First-principles data

[HSE06 with spin–orbit coupling] tristrontium tungstate (C2/m), positive charge carriers (holes): highest power factor normalised by the relaxation time at 300 K = 15 ×10¹⁰ W/(m K² s), highest power factor normalised by the relaxation time at 600 K = 26 ×10¹⁰ W/(m K² s), highest power factor normalised by the relaxation time at 900 K = 29 ×10¹⁰ W/(m K² s)
[r2SCAN with spin–orbit coupling] CsNa₂BO₃ (Pmmn), positive charge carriers (holes): highest power factor normalised by the relaxation time at 300 K = 19 ×10¹⁰ W/(m K² s), highest power factor normalised by the relaxation time at 600 K = 30 ×10¹⁰ W/(m K² s), highest power factor normalised by the relaxation time at 900 K = 30 ×10¹⁰ W/(m K² s)